Within DFT (PBEsol), KAuO2 (space group Cmcm) is found to have a calculated band gap of 1.52 eV.
Within HSE06+D3(BJ), AsO2 (space group P21) is found to have a calculated band gap of 3.97 eV.